DFT results

Formula, System, Theory, Remark, Result
an O vacancy near the interface of amorphous HfO2 on amorphous SiO2 (model 2), "5.3 Å into the amorphous SiO2 from interface 1, total charge 0, reaction: Si-Si + HF → Si-F + H-Si", r2SCAN+rVV10 + transition-state theory with a kT/h prefactor, one path at one site in one model; not checked against measurements, base-10 logarithm of the zero-point-corrected forward rate in s⁻¹ at 125 °C -0.8; base-10 logarithm of the zero-point-corrected forward rate in s⁻¹ at 400 °C 5.0; zero-point-corrected log10 of the reverse reaction rate in s⁻¹ at 125 °C -28.4; zero-point-corrected log10 of the reverse reaction rate in s⁻¹ at 400 °C -11.3
Si dangling bond back-bonded to two Si and one O near the Al2O3/Si(001) interface, "0.6 Å into the Si from interface 2, the lower (001) face of Si against Al2O3, total charge 0, reaction: Si• + HF → Si-F + H", r2SCAN + transition-state theory with a kT/h prefactor, "one path at one site in one model; the released atom ends up bonded, not free; an end point may not be fully relaxed; more than one step, with one saddle converged; the path dips below its start; not checked against measurements", base-10 logarithm of the zero-point-corrected forward rate in s⁻¹ at 125 °C 2.4; base-10 logarithm of the zero-point-corrected forward rate in s⁻¹ at 400 °C 6.9